DFT results

In-Ga-O in the amorphous phase (In:Ga at. ratio 1:1), O vacancy holding one H (charge 0; as H on metal; the missing O was bonded to 2 In and 1 Ga; nearest metals Ga at 2.0 Å, In at 2.0 Å, In at 2.1 Å, In at 3.7 Å and Ga at 3.7 Å) by r²SCAN (remark: not checked against measurements; a learned potential made the glass; it may ionize in a larger cell; this form is never the stable one in HSE06) → rms width of the whole ESR spectrum from In, Ga and H hyperfine coupling 116.7 mT, residual In, Ga and H hyperfine-induced ESR width without the dominant nucleus (SD of the full spectrum about its centre) 38.0 mT, spin participation number divided by the number of atoms in the cell (N ≈ 180) 0.030
amorphous 2:1:1 indium-gallium-zinc oxide, O vacancy holding one H (charge 0; as H on metal; the missing O was bonded to 2 In and 1 Ga; nearest metals In at 1.7 Å, Ga at 2.0 Å, In at 2.2 Å, Zn at 3.8 Å and In at 3.9 Å) by HSE06 on r2SCAN geometries (remark: not checked against measurements; a learned potential made the glass; it may ionize in a larger cell; this form is never the stable one in HSE06) → rms width of the whole ESR spectrum from In, Ga and H hyperfine coupling 318.5 mT, residual In, Ga and H hyperfine-induced ESR width without the dominant nucleus (SD of the full spectrum about its centre) 201.3 mT, spin participation number divided by the number of atoms in the cell (N ≈ 170) 0.050
amorphous 10:1:1 indium-gallium-zinc oxide, O vacancy holding one H (charge 0; as H on metal; the missing O was bonded to 3 In and 1 Ga; nearest metals Ga at 1.8 Å, In at 2.3 Å, In at 2.5 Å, In at 2.8 Å and In at 3.5 Å) by HSE06 on r2SCAN geometries (remark: not checked against measurements; a learned potential made the glass; it may ionize in a larger cell; this form is never the stable one in HSE06) → rms width of the whole ESR spectrum from In, Ga and H hyperfine coupling 716.5 mT, residual In, Ga and H hyperfine-induced ESR width without the dominant nucleus (SD of the full spectrum about its centre) 19.7 mT, spin participation number divided by the number of atoms in the cell (N ≈ 180) 0.020
amorphous 1:3:6 indium-gallium-zinc oxide, O vacancy holding one H (charge 0; as H on metal; the missing O was bonded to 1 Ga and 3 Zn; nearest metals Zn at 1.5 Å, Ga at 2.0 Å, Zn at 2.5 Å, Ga at 3.1 Å and Zn at 3.1 Å) by HSE06 on r2SCAN geometries (remark: not checked against measurements; a learned potential made the glass; this form is never the stable one in HSE06) → rms width of the whole ESR spectrum from In, Ga and H hyperfine coupling 93.1 mT, residual In, Ga and H hyperfine-induced ESR width without the dominant nucleus (SD of the full spectrum about its centre) 14.5 mT, spin participation number divided by the number of atoms in the cell (N ≈ 150) 0.039
amorphous InGaZnO4, O vacancy holding one H (charge 0; as H on metal; the missing O was bonded to 1 Ga and 2 Zn; nearest metals Ga at 1.9 Å, Zn at 1.9 Å, Zn at 2.2 Å, Zn at 3.4 Å and Ga at 3.8 Å) by LAK on r2SCAN geometries (remark: not checked against measurements; a learned potential made the glass; it may ionize in a larger cell; this form is never the stable one in HSE06) → rms width of the whole ESR spectrum from In, Ga and H hyperfine coupling 151.2 mT, residual In, Ga and H hyperfine-induced ESR width without the dominant nucleus (SD of the full spectrum about its centre) 20.9 mT, spin participation number divided by the number of atoms in the cell (N ≈ 170) 0.026
amorphous 1:2:1 indium-gallium-zinc oxide, O vacancy holding one H (charge 0; as H on metal; the missing O was bonded to 1 In and 2 Ga; nearest metals Ga at 1.8 Å, Ga at 2.3 Å, Ga at 3.1 Å, In at 3.4 Å and Ga at 3.5 Å) by r²SCAN (remark: not checked against measurements; a learned potential made the glass; this form is never the stable one in HSE06) → rms width of the whole ESR spectrum from In, Ga and H hyperfine coupling 161.3 mT, residual In, Ga and H hyperfine-induced ESR width without the dominant nucleus (SD of the full spectrum about its centre) 6.0 mT, spin participation number divided by the number of atoms in the cell (N ≈ 170) 0.017
amorphous In-Zn oxide (In:Zn = 1:1), O vacancy holding one H (charge 0; as H on metal; the missing O was bonded to 2 In and 1 Zn; nearest metals Zn at 1.9 Å, In at 2.1 Å, In at 2.9 Å, In at 3.2 Å and In at 3.4 Å) by HSE06 on r2SCAN geometries (remark: not checked against measurements; a learned potential made the glass; it may ionize in a larger cell; this form is never the stable one in HSE06) → rms width of the whole ESR spectrum from In, Ga and H hyperfine coupling 769.5 mT, residual In, Ga and H hyperfine-induced ESR width without the dominant nucleus (SD of the full spectrum about its centre) 20.0 mT, spin participation number divided by the number of atoms in the cell (N ≈ 160) 0.023
amorphous 1:4:1 indium-gallium-zinc oxide, O vacancy holding one H (charge 0; with one electron trapped on metals) by HSE06 on r2SCAN geometries (remark: not checked against measurements; a learned potential made the glass; such forms are almost never the stable ones; most sites may ionize in a larger cell; some sites aren't minima in HSE06; some sites have a separate and much higher structure than the next lower charge's) → standard deviation of the full EPR spectrum due to In, Ga and H hyperfine coupling, averaged over 21 sites 221.4 mT, minimum standard deviation of the full EPR spectrum due to In, Ga and H hyperfine coupling among 21 sites 51.6 mT, maximum standard deviation of the full EPR spectrum due to In, Ga and H hyperfine coupling among 21 sites 787.3 mT, site-to-site scatter (1σ, 21 sites) in the standard deviation of the entire EPR pattern arising from In, Ga and H hyperfine interactions 230.1 mT